First-principles data

r²SCAN on an unrelaxed geometry taken from a crystal run on gaseous Hf(C8H14NO2)2(NEt2)2 (C8H14NO2 has SMILES COCCN=C(C)C=C(C)[O-]), from a hypothetical P21/c polymorph, 4 formula units per primitive cell, isotypic with the Zr analogue finished: E(S = 1) − E(S = 0) = 256 kJ/mol
r²SCAN on an unrelaxed geometry taken from a crystal run on gaseous Y(C9H15O2)3(phen) (C9H15O2 has SMILES CC(C)C(=O)C=C([O-])C(C)C), from a hypothetical P21/c polymorph, 4 formula units per primitive cell, isotypic with the Dy analogue finished: E(S = 1) − E(S = 0) = 274 kJ/mol
r²SCAN on an unrelaxed geometry taken from a crystal run on gaseous Fe(C5Me5)(C11H11) (C11H11 has SMILES Cc1ccc(C)[c-]2cccc12), from the crystal with space group P21/c, 4 formula units per primitive cell finished: E(S = 1) − E(S = 0) = 139 kJ/mol, E(S = 2) − E(S = 0) = 264 kJ/mol